Simulation summary

Ta2Mo3 (P4/mmm), (001) surface, 8.0 Å film; HSE12s; density of states within about 0.2 eV of the Fermi level: 1.440 states/eV per atom
B2 Ga2 O7 Sr1 (Cmcm, no. 63), neutral O monovacancy (site 1 of 4), 48-site supercell, all Δμ = 0 relative to the elemental phases; SevenNet-l3i5 (machine-learned potential); formation energy: 5.19 eV
Co5 Pd1 (P3̄m1, no. 164); DFT-PBEsol; formation energy: 0.06 eV/atom
RbLiCl2 (Cmcm); DFT (LDA); theoretical widest gap near the Fermi level: 4.788 eV; theoretical gap between filled and empty levels: 4.788 eV